Computed values

According to r2SCAN, monoclinic Ta₂WO₈ [Cm] has an orientationally averaged effective hole mass (harmonic average) of 2.488 m0.
At the optB88-vdW level, KH2I [Pmmn] shows an orientationally averaged effective hole mass (harmonic average) of 1.390 m0.
At the HSE06 level, rhombohedral Rb₂LuGaCl₆ [R3̄] (remark: doubtful) shows an orientationally averaged effective hole mass (harmonic average) of 0.931 m0.
At the PBEsol level, monoclinic Sn₂HgO₂Cl₂ [C2/m] shows an orientationally averaged effective hole mass (harmonic average) of 1.072 m0, an isotropic shear modulus μ (Hill approximation) of 11.49 GPa, a modulus of elasticity (Hill average) of 29.65 GPa, a Γ-point frequency of the computational cell's topmost phonon branch of 504.6 cm^-1, a Voigt-Reuss-Hill Poisson ratio ν_VRH of 0.290 and a polycrystalline longitudinal sound velocity of 2.537 km/s.
At the PBEsol level, BaMoO4 [Cmcm] (remark: doubtful) shows an orientationally averaged effective hole mass (harmonic average) of 5.745 m0.
According to r2SCAN, monoclinic SnSi₂Ge₂O₉ [C2] (remark: doubtful) has an orientationally averaged effective hole mass (harmonic average) of 3.175 m0.
According to AK13, tetragonal Ca₂GeSiN₄ [I4̄] (remark: doubtful) has an orientationally averaged effective hole mass (harmonic average) of 2.288 m0.
At the r2SCAN+rVV10 level, orthorhombic In₂Ga₄AlSb₇ [Imm2] shows an orientationally averaged effective hole mass (harmonic average) of 0.082 m0.
According to HSE06, Hg2Cd4TeSSe4 [Cm] has an orientationally averaged effective hole mass (harmonic average) of 0.181 m0 and an energy of mixing ΔE_mix (reference states: HgCd₂SSe₂ and HgCd₂TeSe₂, both in space group P3m1) of 1.376 meV atom⁻¹.
According to mBEEF, orthorhombic Bi₂S₂Se [Pnnm] has an orientationally averaged effective hole mass (harmonic average) of 0.224 m0.
At the rVV10 level, monoclinic Hf₃S₅Se [Cm] shows an orientationally averaged effective hole mass (harmonic average) of 0.635 m0, an isotropic shear modulus μ (Hill approximation) of 24.82 GPa, a modulus of elasticity (Hill average) of 61.28 GPa and a Voigt-Reuss-Hill Poisson ratio ν_VRH of 0.234.
At the rev-vdW-DF2 level, monoclinic K₂SnPbF₆ [Pm] (remark: doubtful) shows an orientationally averaged effective hole mass (harmonic average) of 2.510 m0.
At the PBEsol level, CsRbNa2S2 [P4mm] shows an orientationally averaged effective hole mass (harmonic average) of 1.246 m0, an isotropic shear modulus μ (Hill approximation) of 11.72 GPa, a modulus of elasticity (Hill average) of 30.18 GPa, an elastic stiffness constant C11 of 43.82 GPa and an elastic stiffness constant C12 of 8.26 GPa.
At the PBEsol level, Be4S3O [Amm2] shows an orientationally averaged effective hole mass (harmonic average) of 0.540 m0 and a Γ-point frequency of the computational cell's topmost phonon branch of 713.0 cm^-1.
According to MS0, CaBeZn2O4 [I-42m] (remark: doubtful) has an orientationally averaged effective hole mass (harmonic average) of 1.509 m0.
At the LDA level, monoclinic Rb₃Tl₂InO₆ [C2/m] (remark: doubtful) shows an orientationally averaged effective hole mass (harmonic average) of 1.579 m0.